{"formula": "intermetallic Cu3Al", "sg": "Pmmn", "case": "stoichiometric crystal, with the a axis shorter than b", "xc": "r2SCAN + transition-state theory with r2SCAN vibrations", "remark": "this method missed its lab check on diffusion in compounds; leaves out a mechanism that could be faster; a lower path may exist", "Arrhenius activation energy at 300 °C of the net-transport (not tracer) diffusivity of Cu (along b) [eV]": 1.89, "log10 of the net-transport (not tracer) diffusivity of Cu in cm²/s at 100 °C (along b)": -26.8, "log10 of the net-transport (not tracer) diffusivity of Cu in cm²/s at 300 °C (along b)": -17.9, "log10 of the net-transport (not tracer) diffusivity of Cu in cm²/s at 400 °C (along b)": -15.4, "prefactor of the net-transport (not tracer) diffusivity of Cu (along b) [cm²/s]": 0.06, "activation volume of the net-transport (not tracer) diffusivity of Cu (along b) [atomic volumes]": 0.84}